In₂SiF₆ (Fm3̄m) by r2SCAN+rVV10 => theoretical band gap 3.92 eV
CsRh₄GeSiAs (P4/nmm) by r²SCAN => shear modulus 36 GPa, Young's modulus 89 GPa